* Ac2 Au1 Mg1 O6 (space group C2/m, #12): r²SCAN net spin moment 0.0 μB/atom
* hexagonal barium iodide: r²SCAN ΔEf -2.1 eV atom⁻¹; vs measured: BaI2 (PbCl2 type, Pnma): formation enthalpy = -144 kcal/mol, or -2.081 eV/atom (298 K)
* Br2 N1 Nb1 (space group P2₁/m, #11): DD-r2SCANH with spin-orbit coupling DD-r2SCANH minimum direct gap minus fundamental gap 0.00 eV
* MgNbC2O5 (space group C2/m): r2SCAN+rVV10 V/N 13 Å3/atom
* strontium thiocyanate (space group C2/c, #15): r²SCAN static relative permittivity 7
* Ba6WO6(O2)3 (space group R-3): r²SCAN mass per unit volume 5.78 g/cc, E_hull (compound itself excluded from the hull) 141 meV per atom, cohesive energy Ec 5.25 eV atom⁻¹
* Cl2 Te2 Th1 (space group P1̄, #2): r2SCAN+D4 ΔEf -1.7 eV atom⁻¹
* Cu1 Sc1 Si1 (space group P6̄2m, #189): r²SCAN minimum over directions of the r2SCAN phonon-limited resistivity ρ at room temperature 17.66 micro-ohm cm, r2SCAN electrical resistivity anisotropy ratio (max/min) 2.45, r2SCAN electron-phonon resistivity at 77 K in the Ziman approximation 3.36 micro-ohm cm, phonon-limited TCR at room temperature 0.393 % per K, r2SCAN Drude scattering time τ at room temperature 35.0 fs, unscreened plasma frequency ωp from the r²SCAN functional 2.19 eV
* Ca1 Cd1 Ge2 N4 (space group I4̄, #82): r²SCAN net spin moment 0.0 μB/atom
* BiAuO2 (space group C2/c): HSE06 computed lowest direct bandgap 1.67 eV
* Hg1 Li2 Sn1 Te4 (space group I4̄, #82), temperature: 300, doping: 20: scattering in proportion to the density of states in r2SCAN with spin-orbit coupling thermopower at room temperature for electron doping of 10²⁰ cm⁻³ in the DOS scattering model -62 μV K⁻¹, thermoelectric power for 10²⁰ holes/cm³ at room temperature in the DOS scattering model 78 μV K⁻¹
* Ga8 Ge3 Pt6 Zn1 (space group P4̄m2, #115): r²SCAN computed bandgap 0.0 eV
* Pt2ZrAl (space group P63/mmc): r²SCAN mass per unit volume 12.30 g/cc, E_hull (compound itself excluded from the hull) -53 meV per atom, cohesive energy Ec 6.40 eV atom⁻¹, density of states at the Fermi level 0.57 per eV per atom
* barium zirconium selenide (space group Cmc2₁, #36): HSE06 computed lowest direct bandgap 0.12 eV
* Hg2TiTe4 (space group I-4): r2SCAN+rVV10 net spin moment 0.0 μB/atom
* AcGaO3 (space group Pm-3m): the Bethe-Salpeter equation (on r2SCAN's bands) Eb^BSE (lowest singlet exciton) 0.188 eV, first bright exciton energy above S1 0.000 meV